Computed values

CaBeGe (P-6m2) was studied in r²SCAN, where its rise of the highest Raman-active line for 1% of linear compression equals 19.0 cm⁻¹.